Crystal; Symmetry; System; Theory; Result
Te; Pm-3m; +1.5% shear strain between [110] and [001]; PET-OMat-S (machine-learned potential); "elastic strain energy 0.186 meV atom⁻¹; shear stress τ 0.139 GPa"
wurtzite cadmium sulfide; P6₃mc; -0.8% equibiaxial strain in (0001); DFT-PBE; "elastic strain energy 1.188 meV atom⁻¹; average in-plane stress (tensile positive) -0.739 GPa"
AlIn₂PSb₂; Cm; -0.8% equibiaxial strain in (001); DFT-PBE; "elastic strain energy 0.982 meV atom⁻¹; average in-plane stress (tensile positive) -0.644 GPa"
ε-dititanium nitride; -; -0.8% equibiaxial strain in (001); GFN1-xTB (tight binding); "elastic strain energy 1.271 meV atom⁻¹; average in-plane stress (tensile positive) -2.210 GPa"
HfSSe; P3m1; +1.5% (0001) biaxial strain, out-of-plane dimension fixed; PBE+D3(BJ); "elastic strain energy 4.082 meV atom⁻¹; average in-plane stress (tensile positive) 2.229 GPa"
Zn₃GeO₄; R3m; +1.5% (0001) biaxial strain, out-of-plane dimension fixed; rev-vdW-DF2; "elastic strain energy 4.587 meV atom⁻¹; average in-plane stress (tensile positive) 4.101 GPa"
FeB-type titanium monosilicide; Pnma; under uniaxial strain of -1.2% in the [100] direction; PET-OMat-S (machine-learned potential); "elastic strain energy 1.085 meV atom⁻¹; stress along the uniaxial loading direction (positive for tension) -1.953 GPa"
SnGeSeTe; -; 2D slab, uniaxial strain of +1.6% in the sheet plane, transverse to the shortest primitive vector, no Poisson relaxation; DFT (LDA); "elastic strain energy 0.982 meV atom⁻¹; uniaxial stress (tension positive) 0.467 N/m"